* Ca2NbO3 (calcium niobium oxide) in C2/m, #12: DFT (r2SCAN) elastic Debye temperature 574.8 K
* Sc4As3S in Cmmm, #65, (001) in-plane biaxial strain of +2%: DFT (r2SCAN) computed band gap 0.0 eV